PET-OMat-S (machine-learned potential) run on ordered PtGe₀.₅Si₀.₅(100) in Pmn2₁, 3.6 Å thick finished: surface energy per unit area = 0.8 J/m2
PET-OMat-S (machine-learned potential) run on CoRh(10-10) in R-3m, 3.8 Å thick finished: surface energy per unit area = 2.3 J/m2
GGA-PBEsol run on SnSb(100) in I-4m2, 14.9 Å thick finished: surface energy per unit area = 0.4 J/m2
optB88-vdW run on SnCa₂(001) in Pnma, 19.2 Å thick (remark: doubtful: it includes the strain energy of another functional's geometry) finished: surface energy per unit area = 1.0 J/m2
MEAM (force field) run on CoCu2 in C2/m, (100) surface, 12.2 Å film finished: surface energy per unit area = 1.5 J/m2
r²SCAN run on Cs2O in R-3m, (11-20) surface, 6.4 Å film (remark: doubtful: it includes the strain energy of another functional's geometry) finished: surface energy per unit area = 0.2 J/m2
GGA-PBE run on ordered Ga₀.₈Al₀.₂Sb(11-20) in R3m, 4.4 Å thick finished: surface energy per unit area = 0.4 J/m2
MACE-MPA-0 (machine-learned potential) run on NaNbS2 in P63/mmc, (10-10) surface, 14.8 Å film finished: surface energy per unit area = 0.9 J/m2
r²SCAN run on TiSi(010) in Cmmm, 10.5 Å thick finished: surface energy per unit area = 1.2 J/m2
GGA-PBEsol run on SnGeSeTe(11-20) in R3m, 6.3 Å thick finished: surface energy per unit area = 0.4 J/m2
MACE-MPA-0 (machine-learned potential) run on Sn₂CuAu(001) in Pnnm, 8.8 Å thick finished: surface energy per unit area = 0.6 J/m2
MACE-MPA-0 (machine-learned potential) run on A-type Lu2O3 in P-3m1, (0001) surface, 11.5 Å film finished: surface energy per unit area = 0.7 J/m2
PBE+D3(BJ) run on AlGaO₃(100) in Pmn2₁, 9.2 Å thick (remark: doubtful: it includes the strain energy of another functional's geometry) finished: surface energy per unit area = 1.0 J/m2
DFT-LDA run on YCrO3 in Pnma, (001) surface, 7.8 Å film (remark: not the ground state; doubtful: it includes the strain energy of another functional's geometry) finished: surface energy per unit area = 2.0 J/m2
SCAN run on Si₂CGe(11-20) in P3m1, 10.3 Å thick (remark: doubtful: it includes the strain energy of another functional's geometry) finished: surface energy per unit area = 0.3 J/m2
GGA-PBEsol run on Cu2Sb-type AlMnGe(100) in P4/nmm, 9.6 Å thick finished: surface energy per unit area = 1.6 J/m2
PET-MAD-S 1.6 (machine-learned potential) run on GaIn₂As₂Sb(010) in Imm2, 12.9 Å thick finished: surface energy per unit area = 0.6 J/m2
PBE+D3(BJ) run on Na2S in Fm-3m, (110) surface, 6.8 Å film (remark: doubtful: it includes the strain energy of another functional's geometry) finished: surface energy per unit area = 0.6 J/m2
r²SCAN run on Ni₃Te₂(001) in P2₁/m, 15.2 Å thick finished: surface energy per unit area = 0.7 J/m2
r²SCAN run on ordered Mg₀.₅Zn₀.₅O(11-20) in R3m, 9.7 Å thick finished: surface energy per unit area = 1.3 J/m2
GGA-PBEsol run on Ta2O5 in Pmmn, (010) surface, 13.0 Å film finished: surface energy per unit area = 0.8 J/m2
GGA-PBE run on RuFe(110) in P4/mmm, 5.4 Å thick (remark: doubtful: it includes the strain energy of another functional's geometry) finished: surface energy per unit area = 3.2 J/m2
RPBE run on Al₂CoIr(110) in Fm-3m, 8.3 Å thick (remark: doubtful: it includes the strain energy of another functional's geometry) finished: surface energy per unit area = 2.0 J/m2
BLYP run on CuCoSi₄(11-20) in R-3m, 5.8 Å thick (remark: doubtful: it includes the strain energy of another functional's geometry) finished: surface energy per unit area = 0.6 J/m2
r²SCAN run on ordered Hf₀.₂₅Ti₀.₇₅N(010) in C2/m, 6.1 Å thick (remark: doubtful: it includes the strain energy of another functional's geometry) finished: surface energy per unit area = 3.0 J/m2
GGA-PBE run on Sn₄Ni₃(001) in C2/m, 15.0 Å thick (remark: doubtful: it includes the strain energy of another functional's geometry) finished: surface energy per unit area = 0.8 J/m2
EAM (force field) run on CuNiFe(11-20) in P3m1, 5.0 Å thick finished: surface energy per unit area = 1.8 J/m2
RPBE run on ZnCa₄O₅(110) in I4/m, 5.3 Å thick (remark: doubtful: it includes the strain energy of another functional's geometry) finished: surface energy per unit area = 1.1 J/m2
PBE+D3(BJ) run on CdSiP₂(11-20) in R3m, 7.8 Å thick (remark: doubtful: it includes the strain energy of another functional's geometry) finished: surface energy per unit area = 0.5 J/m2
GGA-PBEsol run on Al₂CuAu(100) in P2₁/m, 12.4 Å thick finished: surface energy per unit area = 1.3 J/m2
RPBE run on Al₂Co(001) in P2/m, 12.7 Å thick (remark: doubtful: it includes the strain energy of another functional's geometry) finished: surface energy per unit area = 1.6 J/m2
GGA-PBEsol run on MnPd2Li in Fm-3m, (110) surface, 6.4 Å film finished: surface energy per unit area = 1.5 J/m2